First-principles data

r2SCAN meta-GGA run on extra H2O (molecular or dissociated to form two hydroxyls) in amorphous Ga2O3, charge 0, as a whole molecule, with O bonded to Ga at 2.20 Å (remark: a learned potential made the glass) finished: highest harmonic frequency from a partial Hessian of the defect atoms only = 3669 cm^-1, Bader charge q_Bader of that O = -1.26 e